Simulation summary

wurtzite GaN (P63mc), Sc on Ga's site next to interstitial N, charge +1, spin 1, about Cs symmetry; HSE06 (remark: such values missed their lab check; not corrected for spin contamination; values under 150 MHz may be the supercell's); spin-spin contribution to the zero-field splitting D: 18693 MHz; spin-spin ZFS parameter abs(ESS): 146 MHz